First-principles data

With SevenNet-l3i5 (machine-learned potential), we obtain for the (001) NiTi2O5 surface (#63) (4.9 Å film) a γ_surf of 1.2 J m⁻².

Calculations on the (100) TaB2 surface (#141) (6.4 Å film) with BEEF-vdW (remark: doubtful: it includes the strain energy of another functional's geometry) yield a γ_surf of 2.6 J m⁻².

Calculations on the (0001) Ti2Mo5 surface (#166) (6.4 Å film) with PET-MAD-S 1.6 (machine-learned potential) yield a γ_surf of 3.6 J m⁻².

With HSE, we obtain for the (10-11) Ba2N surface (#166) (6.7 Å film) (remark: doubtful: it includes the strain energy of another functional's geometry) a γ_surf of 0.2 J m⁻².

Calculations on the (100) PdCu8 surface (#139) (3.8 Å film) with EAM (force field) yield a γ_surf of 1.8 J m⁻².

Calculations on the (110) surface of Mo2RhNi (Pmmm) (11.0 Å film) with HSE (remark: doubtful: it includes the strain energy of another functional's geometry) yield a γ_surf of 2.7 J m⁻².

With PET-OMat-S (machine-learned potential), we obtain for the (100) surface of SrZnSb2 (I4/mmm) (10.9 Å film) a γ_surf of 0.5 J m⁻².

With PET-OMat-S (machine-learned potential), we obtain for the (10-11) surface of Ir4Co (R-3m) (9.3 Å film) a γ_surf of 2.7 J m⁻².